Simulation summary

crystal	symmetry	theory	result
Al5P2As3	I-4m2	PBEsol	lowest optical phonon at the zone centre (negative if imaginary) 74.35 cm⁻¹; mean electronic relative permittivity 9.035; long-wavelength refractive index (mean over directions) 3.006
triclinic BaGe$_{2}$O$_{5}$ (barium digermanate)	P-1, no. 2	SevenNet-0 (machine-learned potential)	lowest optical phonon at the zone centre (negative if imaginary) -91.34 cm⁻¹